{"formula": "ZnB2C8N8", "sg": "P-3m1", "xc": "HSE06 hybrid DFT", "calculated band gap [eV]": 7.33}
{"formula": "Na2YNpO6", "sg": "P21/c", "xc": "HSE06 hybrid DFT", "calculated band gap [eV]": 3.15}